DFT results

Compound	System	Method	Remark	Result
ZrO2 in the tetragonal P42/nmc structure with Ba replacing 3.12% of the cations, charge-balanced by vacancies on 1.56% of the O sites	polar-phase (001) in-plane lattice, ε_∥ = 0%, this phase in its lowest-energy epitaxial orientation, single quasirandom Zr31BaO63 supercell	DFT (r2SCAN)	the same calculation in r2SCAN+rVV10 missed its lab check; the tetragonal cell is distorted, and is tetragonal only on average; linear only in small fields	mean static relative permittivity at constant strain 41.2; strain-clamped static relative permittivity normal to the film, fourfold axis perpendicular to the film normal 44.9; lowest principal low-frequency permittivity at constant strain, electronic plus ionic 20.4; intermediate principal value of the clamped static dielectric tensor 44.8; largest principal static relative permittivity ε^S 58.5
3.12 cat.% La + 3.12 cat.% Y co-doped tetragonal ZrO2 (P42/nmc) with compensating O vacancies on 1.56% of O sites	fully relaxed Zr30LaYO63 supercell, one special quasi-random structure	r2SCAN+rVV10	this method missed its lab check	mean static relative permittivity at constant strain 46.6; lowest principal low-frequency permittivity at constant strain, electronic plus ionic 21.1; intermediate principal value of the clamped static dielectric tensor 53.3; largest principal static relative permittivity ε^S 65.3
substoichiometric polar Pca2_1 HfO2 with uncompensated oxygen vacancies occupying 3.12% of the O sublattice	(001) film under +2% biaxial epitaxial strain, Hf32O62 cell	DFT-PBEsol	not checked against measurements	mean static relative permittivity at constant strain 24.8; out-of-plane static relative permittivity of the film, strain-clamped 24.1; direction-averaged optical permittivity 5.56; ε_aa(0) at fixed strain, a being the long axis 22.0; constant-strain static dielectric constant, b-axis component 28.3; static k value along the polar c axis at fixed strain 24.1
layered perovskite Sr3Ti2O7 (Ruddlesden-Popper type) with Pb occupying 4 of the Sr sites in every 2 formula units	lowest arrangement found, stress-free, space group P-1, the ideal Ruddlesden-Popper cell's axes a ≤ b, single domain at 0 K and fixed strain	DFT (LDA)	the same calculation in r2SCAN+rVV10 missed its lab check; a very soft mode makes the permittivity uncertain along one axis; functionals give different space groups	mean static relative permittivity 73.4; ε_s along a 83.8; static κ along the b axis 30.7; ε_c(0) 106
m-Hf0.5Zr0.5O2 (space group P21/c) with uncompensated oxygen vacancies at 6.25% of oxygen sites	fully relaxed Hf16Zr16O60 supercell, one special quasi-random structure	hybrid DFT (HSE06)	not checked against measurements	mean static relative permittivity at constant strain 18.7; direction-averaged optical permittivity 5.21; lowest principal low-frequency permittivity at constant strain, electronic plus ionic 15.9; intermediate principal value of the clamped static dielectric tensor 18.9; largest principal static relative permittivity ε^S 21.4
tetragonal (P42/nmc) HfO2 with La on 6.25% of the cation sites, Si on 3.12% of the cation sites and compensating vacancies on 1.56% of the O sites	stress-free, one quasi-random Hf29La2SiO63 cell	r2SCAN+rVV10	this method missed its lab check; the tetragonal cell is distorted, and is tetragonal only on average; the cell is held, and may deform if free; linear only in small fields; functionals disagree widely	mean static relative permittivity at constant strain 84.8; lowest principal low-frequency permittivity at constant strain, electronic plus ionic 21.7; intermediate principal value of the clamped static dielectric tensor 43.6; largest principal static relative permittivity ε^S 189.1
Ga-doped monoclinic ZrO2 (P21/c) with Ga on 6.25% of cation sites and charge-compensating vacancies on 1.56% of O sites	polar-phase (001) in-plane lattice, ε_∥ = +3%, this phase in its lowest-energy epitaxial orientation, single quasirandom Zr30Ga2O63 supercell	DFT (r2SCAN)	not checked against measurements	mean static relative permittivity at constant strain 20.1; static relative permittivity perpendicular to the film, strain fixed, long and twofold axes in-plane 21.9; direction-averaged optical permittivity 4.76; lowest principal low-frequency permittivity at constant strain, electronic plus ionic 17.1; intermediate principal value of the clamped static dielectric tensor 20.7; largest principal static relative permittivity ε^S 22.3
lanthanum and niobium co-doped ZrO2, monoclinic P21/c polymorph, 12.5% and 12.5% of cation sites respectively	fully relaxed Zr24La4Nb4O64 supercell, one special quasi-random structure	DFT-PBEsol	-	mean static relative permittivity at constant strain 24.3; lowest principal low-frequency permittivity at constant strain, electronic plus ionic 19.0; intermediate principal value of the clamped static dielectric tensor 25.5; largest principal static relative permittivity ε^S 28.4
ZrO2 (polar orthorhombic Pca2₁) doped with Al on 6.25% of the cation sublattice and charge-balanced by vacancies on 1.56% of O sites	(001) thin film under 0% biaxial strain, one quasirandom Zr30Al2O63 supercell	DFT (r2SCAN)	not checked against measurements	mean static relative permittivity at constant strain 29.5; out-of-plane static relative permittivity of the film, strain-clamped 37.6; direction-averaged optical permittivity 4.91; ε_aa(0) at fixed strain, a being the long axis 21.2; constant-strain static dielectric constant, b-axis component 29.6; static k value along the polar c axis at fixed strain 37.6
Hf0.5Zr0.5O2, tetragonal, S.G. P42/nmc, cation sites 3.12% Sc and 3.12% P	fully relaxed Hf15Zr15ScPO64 supercell, one special quasi-random structure	hybrid DFT (HSE06)	the same calculation in r2SCAN+rVV10 missed its lab check; functionals disagree widely	mean static relative permittivity at constant strain 65.2; lowest principal low-frequency permittivity at constant strain, electronic plus ionic 23.0; intermediate principal value of the clamped static dielectric tensor 65.0; largest principal static relative permittivity ε^S 107.8
polar orthorhombic (Pca21) Hf0.5Zr0.5O2 with Ta on 6.25% of the cation sites and N on 3.12% of the anion sites	stress-free, one quasi-random Hf15Zr15Ta2O62N2 cell	r2SCAN+rVV10	-	mean static relative permittivity at constant strain 23.6; ε_aa(0) at fixed strain, a being the long axis 20.6; constant-strain static dielectric constant, b-axis component 25.4; static k value along the polar c axis at fixed strain 24.7
Ce-doped monoclinic ZrO2 (P21/c) with 12.5% of cation sites substituted	polar-phase (001) in-plane lattice, ε_∥ = 0%, this phase in its lowest-energy epitaxial orientation, single quasirandom Zr28Ce4O64 supercell	r2SCAN+rVV10	not checked against measurements	mean static relative permittivity at constant strain 21.5; zero-frequency out-of-plane permittivity, strain-clamped, with the long axis along the film normal and an in-plane twofold axis 18.4; direction-averaged optical permittivity 5.14; lowest principal low-frequency permittivity at constant strain, electronic plus ionic 18.1; intermediate principal value of the clamped static dielectric tensor 22.7; largest principal static relative permittivity ε^S 23.7
tetragonal ZrO2 (P42/nmc) whose O sites are 1.56% vacant, uncompensated	epitaxially constrained to the polar phase's -2% biaxially strained (001) plane, in its own most stable orientation, Zr32O63 cell	DFT (LDA)	the same calculation in r2SCAN+rVV10 missed its lab check	mean static relative permittivity at constant strain 36.1; strain-clamped static relative permittivity normal to the film, fourfold axis perpendicular to the film normal 46.6; lowest principal low-frequency permittivity at constant strain, electronic plus ionic 20.2; intermediate principal value of the clamped static dielectric tensor 41.4; largest principal static relative permittivity ε^S 46.6
tetragonal (P42/nmc) ZrO2 with Ti on 6.25% of the cation sites	clamped to the polar phase's (111) plane at -3% biaxial strain, in its own lowest orientation, one quasi-random Zr30Ti2O64 cell	DFT (r2SCAN)	the same calculation in r2SCAN+rVV10 missed its lab check; the tetragonal cell is distorted, and is tetragonal only on average	mean static relative permittivity at constant strain 36.5; out-of-plane static permittivity at fixed strain, fourfold axis about 55° from the film normal 38.7; lowest principal low-frequency permittivity at constant strain, electronic plus ionic 16.8; intermediate principal value of the clamped static dielectric tensor 41.7; largest principal static relative permittivity ε^S 51.0
ZrO2 in the tetragonal P42/nmc structure with Lu replacing 6.25% of the cations, charge-balanced by vacancies on 1.56% of the O sites	polar-phase (111) in-plane lattice, ε_∥ = +2%, this phase in its lowest-energy epitaxial orientation, single quasirandom Zr30Lu2O63 supercell	DFT-PBEsol	the same calculation in r2SCAN+rVV10 missed its lab check; the tetragonal cell is distorted, and is tetragonal only on average	mean static relative permittivity at constant strain 48.8; out-of-plane static permittivity at fixed strain, fourfold axis about 55° from the film normal 28.9; lowest principal low-frequency permittivity at constant strain, electronic plus ionic 21.4; intermediate principal value of the clamped static dielectric tensor 37.6; largest principal static relative permittivity ε^S 87.4
polar orthorhombic Hf0.5Zr0.5O2 (space group 29) with a cation-site Ti fraction of 12.5%	(001) thin film under +2% biaxial strain, one quasirandom Hf14Zr14Ti4O64 supercell	r2SCAN+rVV10	not checked against measurements	mean static relative permittivity at constant strain 35.0; out-of-plane static relative permittivity of the film, strain-clamped 39.2; direction-averaged optical permittivity 5.08; ε_aa(0) at fixed strain, a being the long axis 24.0; constant-strain static dielectric constant, b-axis component 41.7; static k value along the polar c axis at fixed strain 39.2